Task: estimate the r²SCAN result for a Zn_Ag center (6-fold site) in BaAg2Bi2 [P-1] (1 of 12 replaced).
Answer: unit-cell parameter a 4.894 Å, lattice constant b 4.967 Å, cell length c 12.06 Å, mean distance between the dopant and its 6 nearest neighbours 2.980 Å and per-atom volume change ΔV/V_0 -0.369 %

Task: estimate the GGA-PBEsol result for the (100) surface plane of Ba2SnBi2 [P4/mbm] (d_slab = 16.8 Å).
Answer: density of states within about 0.2 eV of the Fermi energy 0.440 states/eV per atom

Task: estimate the HSE result for Ni substituting for Si in SiTe [R-3m] (1 in 14).
Answer: density of states within about 0.4 eV of the Fermi energy 0.236 states/eV per atom

Task: estimate the r²SCAN result for a V_S^{0} center (next to 2 Sn and 1 Th) in Rb2ThSnS4 [P2/m] (32-atom simulation cell, with respect to the elemental phases).
Answer: E_f 3.8 eV

Q: What does r2SCAN+rVV10 give for a 2D slab of BiSb3Se4Te2 [Cm] (1-layer)?
A: The ionization energy is 5.8 eV.

Task: estimate the v2-sregTM result for BeHgS2 [Pmn21].
Answer: electron effective mass m* 0.24 m0

Q: What does HSE give for the (001) surface plane of Nb6Mo5Pt [Immm] (d_slab = 6.8 Å) (remark: doubtful: it includes the strain energy of another functional's geometry)?
A: The E_surf is 3.3 J/m^2.

Task: estimate the N12 result for the (110) surface plane of CoPd2Al3 [P4/mmm] (d_slab = 8.2 Å) (remark: doubtful: it includes the strain energy of another functional's geometry).
Answer: E_surf 1.8 J/m^2

Task: estimate the OFR2 result for Sc3Ni4Ge2Si2 [Immm].
Answer: density of states within about 0.4 eV of the Fermi energy 0.509 states/eV per atom

Q: What does r2SCAN+rVV10 give for the (110) surface plane of Hf2FeCu [Fm-3m] (d_slab = 8.9 Å)?
A: The density of states within about 0.2 eV of the Fermi energy is 0.738 states/eV per atom, the spin polarisation in the vicinity of the Fermi level is -15.87 % and the max. atomic spin moment m_s is 1.781 μ_B.

Q: What does r²SCAN give for Y2Ni4ZnAs3 [C222]?
A: The density of states within about 0.4 eV of the Fermi energy is 0.536 states/eV per atom.

Task: estimate the r2SCAN+D3(BJ) result for Ge substituting for As in As2O3 [C2] (1 in 12).
Answer: substitutional energy 0.6 eV